DFT results

DFT-PBEsol predicts that the 180° domain wall on (21-30) in wurtzite ZnSe (an IDB* with a kink every 2½ cells, whose step moves those kinks) (remark: not checked against measurements) has a domain wall formation energy (DWE) of 154.9 mJ/m², an areal energy barrier for rigid domain-wall motion by one step of 84.4 mJ/m² and a polarisation difference between the two domains separated by the wall of 116.8 μC/cm².

r2SCAN+rVV10 predicts that the 180° domain wall on (100) in polar orthorhombic (Pca21) Zr0.75Hf0.25O2 (with the tetragonal pattern kept and the polar layers in register, cations ordered with one Hf in each 12-atom cell) (remark: not checked against measurements; the cell's two walls differ) has a domain wall formation energy (DWE) of 232.5 mJ/m², an energy barrier for collective wall migration by one step (O remains in its cation tetrahedron) of 93.2 mJ/m² and a lattice depinning field of a rigid domain wall at 0 K for the path keeping oxygen in its cation tetrahedron of 6.5 MV/cm.

HSE06 on r2SCAN+rVV10 geometries predicts that the 180° domain wall on (10-10) in wurtzite MgS (the zigzag inversion boundary IDB*) (remark: not checked against measurements) has a domain wall formation energy (DWE) of 76 mJ/m² and an areal energy barrier for rigid domain-wall motion by one step of 185.5 mJ/m².

LDA on r2SCAN+rVV10 geometries predicts that the 180° domain wall on (10-10) in wurtzite Al0.500Mg0.250Ti0.250N (the zigzag inversion boundary IDB*, one random arrangement of 216 sites) (remark: not checked against measurements) has a domain wall formation energy (DWE) of 162 mJ/m² and an average domain wall migration barrier per unit area for a one-step advance of a flat wall of 262 mJ/m².

DFT-PBEsol predicts that the head-to-tail 90° domain wall on the (011) plane in Pca21 Hf0.5Zr0.5O2 (a twin that exchanges b and c, by the operation (-a,c,b), cations ordered in planes that alternate along a) (remark: not checked against measurements) has a domain wall formation energy (DWE) of 525.1 mJ/m², an energy barrier for collective wall migration by one step (O remains in its cation tetrahedron) of 130.5 mJ/m² and a polarization discontinuity across the wall, O retained in its cation tetrahedron of 77.2 μC/cm².

PBEsol on r2SCAN+rVV10 geometries gives the (11-20)-plane 180° domain wall of wz-Al0.833Mg0.083Ti0.083N (the armchair inversion boundary, one random arrangement of 240 sites) (remark: not checked against measurements) a domain wall formation energy (DWE) of 263 mJ/m² and an average domain wall migration barrier per unit area for a one-step advance of a flat wall of 216 mJ/m².

r2SCAN+rVV10 predicts that the (10-10)-plane 180° domain wall of wz-GaN (the zigzag inversion boundary IDB*) (remark: not checked against measurements) has a domain wall formation energy (DWE) of 342.5 mJ/m², an areal energy barrier for rigid domain-wall motion by one step of 555.9 mJ/m², a critical field for barrierless motion of the entire domain wall at 0 K of 28 MV/cm and a polarisation difference between the two domains separated by the wall of 268.4 μC/cm².

HSE06 on r2SCAN+rVV10 geometries predicts that the 180° domain wall on (010) in polar orthorhombic (Pca21) ZrO2 (with the tetragonal pattern kept and the polar layers in register, at +1% biaxial strain across the polar axis) (remark: not checked against measurements) has a domain wall formation energy (DWE) of 240.9 mJ/m² and an energy barrier for collective wall migration by one step (O remains in its cation tetrahedron) of 19.3 mJ/m².

r2SCAN+rVV10 gives the (11-20)-plane 180° domain wall of wz-ZnO (the armchair inversion boundary) (remark: not checked against measurements) a domain wall formation energy (DWE) of 212.7 mJ/m², an areal energy barrier for rigid domain-wall motion by one step of 134.1 mJ/m², a critical field for barrierless motion of the entire domain wall at 0 K of 16 MV/cm and a polarisation difference between the two domains separated by the wall of 170.3 μC/cm².

DFT-r2SCAN gives the (21-30)-plane 180° domain wall of wz-BeO (an IDB* with a kink every 2½ cells, whose step moves those kinks, at +4% biaxial strain across the polar axis) (remark: not checked against measurements) a domain wall formation energy (DWE) of 203.4 mJ/m², an areal energy barrier for rigid domain-wall motion by one step of 162.1 mJ/m² and a polarisation difference between the two domains separated by the wall of 227.6 μC/cm².

LDA on r2SCAN+rVV10 geometries predicts that the (11-20)-plane 180° domain wall of wz-GaP (the armchair inversion boundary, at +3% biaxial strain across the polar axis) (remark: not checked against measurements) has a domain wall formation energy (DWE) of 237.2 mJ/m² and an areal energy barrier for rigid domain-wall motion by one step of 256.1 mJ/m².

r2SCAN+rVV10 gives the 180° domain wall on (010) in polar orthorhombic (Pca21) Hf0.821Ti0.179O2 (with the tetragonal pattern reversed and the polar layers in register, which is locally Pbca, one random arrangement of 168 sites) (remark: not checked against measurements) a domain wall formation energy (DWE) of -13 mJ/m² and a mean barrier for the wall to move one step, held flat (with oxygen crossing the cation plane) of 223 mJ/m².

DFT-r2SCAN gives the 180° domain wall on (010) in polar orthorhombic (Pca21) HfO2 (with the tetragonal pattern reversed and the polar layers in register, which is locally Pbca, strained across the polar axis by -1.5% along a and 0% along b) (remark: not checked against measurements) a domain wall formation energy (DWE) of -41.9 mJ/m², an E_b for moving the whole wall by one step via oxygen crossing the cation plane of 250.5 mJ/m² and a wall polarization change ΔP, with oxygen crossing the cation layer of 137.1 μC/cm².

DFT-r2SCAN gives the 180° domain wall on (11-20) in R3c LiNbO3 (the Y wall, at +2% biaxial strain across the polar axis) (remark: not checked against measurements) a domain wall formation energy (DWE) of 161.8 mJ/m², an areal energy barrier for rigid domain-wall motion by one step of 37.0 mJ/m² and a polarisation difference between the two domains separated by the wall of 160.5 μC/cm².

LDA on r2SCAN+rVV10 geometries gives the (21-30)-plane 180° domain wall of wz-MgTe (an IDB* with a kink every 2½ cells, whose step moves those kinks) (remark: not checked against measurements) a domain wall formation energy (DWE) of 82.3 mJ/m² and an areal energy barrier for rigid domain-wall motion by one step of 54.4 mJ/m².

DFT-PBEsol predicts that the (10-10)-plane 180° domain wall of wz-InN (the zigzag inversion boundary IDB*, at -4% biaxial strain across the polar axis) (remark: not checked against measurements; one structure has almost no gap) has a domain wall formation energy (DWE) of 251.5 mJ/m² and an areal energy barrier for rigid domain-wall motion by one step of 558.2 mJ/m².

HSE06 on r2SCAN+rVV10 geometries predicts that the 180° domain wall on (11-20) in wurtzite Al0.167Sc0.417Ga0.417N (the armchair inversion boundary, one random arrangement of 240 sites) (remark: not checked against measurements) has a domain wall formation energy (DWE) of 206 mJ/m² and an average domain wall migration barrier per unit area for a one-step advance of a flat wall of 148 mJ/m².

PBEsol on r2SCAN+rVV10 geometries gives the (21-30)-plane 180° domain wall of wz-Al0.500Ga0.500N (an IDB* with a kink every 2½ cells, whose step moves those kinks, one random arrangement of 216 sites) (remark: not checked against measurements) a domain wall formation energy (DWE) of 330 mJ/m².

r2SCAN+rVV10 predicts that the (21-30)-plane 180° domain wall of wz-Al0.917B0.083N (an IDB* with a kink every 2½ cells, whose step moves those kinks, one random arrangement of 216 sites) (remark: not checked against measurements) has a domain wall formation energy (DWE) of 273 mJ/m².

r2SCAN on r2SCAN+rVV10 geometries gives the 180° domain wall on (010) in polar orthorhombic (Pca21) Hf0.958Si0.042O2 (with the tetragonal pattern kept and the polar layers in register, one random arrangement of 216 sites) (remark: not checked against measurements; the walls aren't all flat) a domain wall formation energy (DWE) of 114 mJ/m² and a mean barrier for the wall to move one step, held flat (with oxygen staying in its cation tetrahedron) of 103 mJ/m².

r2SCAN+rVV10 gives the 180° domain wall on (110) in tetragonal BaTiO3 (at -0.5% biaxial strain across the polar axis) (remark: not checked against measurements; the cell's two walls may interact) a domain wall formation energy (DWE) of 12.7 mJ/m², an areal energy barrier for rigid domain-wall motion by one step of 27.8 mJ/m² and a critical field for barrierless motion of the entire domain wall at 0 K of 3.0 MV/cm.

DFT-r2SCAN gives the (11-20)-plane 180° domain wall of wz-SiC (the armchair inversion boundary, at -4% biaxial strain across the polar axis) (remark: not checked against measurements) a domain wall formation energy (DWE) of 635.6 mJ/m², an areal energy barrier for rigid domain-wall motion by one step of 727.6 mJ/m² and a polarisation difference between the two domains separated by the wall of 419.4 μC/cm².

r2SCAN+rVV10 gives the (21-30)-plane 180° domain wall of wz-ZnS (an IDB* with a kink every 2½ cells, whose step moves those kinks, at +4% biaxial strain across the polar axis) (remark: not checked against measurements) a domain wall formation energy (DWE) of 136.6 mJ/m², an areal energy barrier for rigid domain-wall motion by one step of 69.0 mJ/m², a critical field for barrierless motion of the entire domain wall at 0 K of 18 MV/cm and a polarisation difference between the two domains separated by the wall of 116.5 μC/cm².

LDA on r2SCAN+rVV10 geometries gives the 180° domain wall on (010) in polar orthorhombic (Pca21) Hf0.986Si0.014O2 (with the tetragonal pattern kept and the polar layers in register, one random arrangement of 216 sites) (remark: not checked against measurements; the walls aren't all flat; a lower form on the path isn't counted) a domain wall formation energy (DWE) of 362 mJ/m².